Computed values

optPBE-vdW run on MgZnGe2P4 (I-4) finished: harmonic average of the effective mass of holes over crystal directions = 0.222 m_0
r²SCAN+rVV10 run on orthorhombic Cu₆SnMoSe₄S₄ (Imm2) finished: harmonic average of the effective mass of holes over crystal directions = 0.378 m_0
DFT-LDA run on monoclinic LaLuY₂O₆ (Pm) (remark: doubtful) finished: harmonic average of the effective mass of holes over crystal directions = 1.094 m_0
DFT (PBEsol) run on CsSr2O6I (R3) (remark: doubtful) finished: harmonic average of the effective mass of holes over crystal directions = 4.599 m_0
r²SCAN+SOC run on tetragonal Li₂HgSiSe₄ (I4̄2m) (remark: doubtful) finished: harmonic average of the effective mass of holes over crystal directions = 1.227 m_0
r2SCAN meta-GGA run on Ca4SbCl5 (Immm) finished: harmonic average of the effective mass of holes over crystal directions = 0.566 m_0
MVS run on rhombohedral Na₂SrPbCl₆ (R3) (remark: doubtful) finished: harmonic average of the effective mass of holes over crystal directions = 5.735 m_0
PBEsol+SOC run on trigonal Rb₃ClBr₂ (P3̄m1) finished: harmonic average of the effective mass of holes over crystal directions = 1.662 m_0, Hill shear modulus = 7.37 GPa, E_VRH = 18.93 GPa, second-order elastic constant C11 = 23.99 GPa, second-order elastic constant C12 = 8.23 GPa